Calculated properties

La4 Pd1 Rh1 (P4/mcc, no. 124), (101) surface plane, 7.1 Å film | r2SCAN meta-GGA | density of states within about 0.2 eV of the Fermi level 1.140 states/eV per atom
Ge2 Pt3 Si1 Ti3 (Imm2, no. 44), (100) surface plane, 4.2 Å film | HSE06 hybrid DFT | theoretical band gap 0.47 eV
Au1 Cl3 Fr1 (I4/mmm, no. 139), Ni substituting for Au (4-fold site), 1 in 8 | PBEsol+SOC (remark: doubtful: the moment doesn't fit the electron count, so bands are partly filled on this k-mesh) | net spin moment of the cell 0.840 μB | largest spin moment on one atom 0.630 μB | largest orbital moment on one atom, in size 0.032 μB
cobalt monogermanide (R-3m, no. 166) | PET-OMat-S (machine-learned potential) | bulk modulus 146 GPa
Ag2 In1 Sn3 Zr2 (Fmmm, no. 69) | MS-PBEl | theoretical band gap 0.00 eV
Mg2Pt4Pd2B (I4/mmm) | PET-OMAD-S (machine-learned potential) | lowest optical phonon at the zone centre (negative if imaginary) 63.22 cm⁻¹
Al7 P4 Sb3 (R3, no. 146) | DFT (PBEsol) | theoretical widest gap near the Fermi level 1.159 eV | theoretical gap between filled and empty levels 1.159 eV
Co1 Ir1 (P-6m2, no. 187) | DFT (PBEsol) | density of states within about 0.2 eV of the Fermi level 1.410 states/eV per atom | mean Fermi velocity 3.179 10⁵ m/s | spin polarisation near the Fermi level 16.22 % | largest spin moment on one atom 1.504 μB